Simulation summary

| compound | symmetry | theory | remark | magnetization M [Bohr magnetons per atom] |
|---|---|---|---|---|
| Ag₂FeSnSe₄ | Pmn2₁, No. 31 | TM | not the ground state | 0.50 |